Simulation summary

We ran HSE on CaLa2Ag6 (#191) and found that its density of states within about 0.4 eV of the Fermi energy is 0.570 states/eV per atom.
When the neutral C_i defect in Hf3Zr3Nb2N8 (#12) (48-atom cell, from the pure elements) is calculated with GGA-PBEsol (remark: doubtful: it relaxed to a cell whose proportions differ from the given one's by over 8%), the formation energy is 6.46 eV.